Calculated properties

formula, symmetry, system, theory, result
PdSnSb2, Cmmm, -, PET-MAD-S 1.6 (machine-learned potential), bulk modulus 67 GPa
Hf₂SrBaO₆, #146, +0.75% [0001]/[112̄0] shear strain, GGA-PBEsol, energy relative to the unstrained cell 0.114 meV/atom; shear stress 0.321 GPa